SnPb5SiC (I-4)
functional: r2SCAN
remark: doubtful: the cell and its end members may not have kept one structure
ΔE_mix vs. I-4 SnPb5Si2 and I-4 SnPb5C2: 9.891 meV atom⁻¹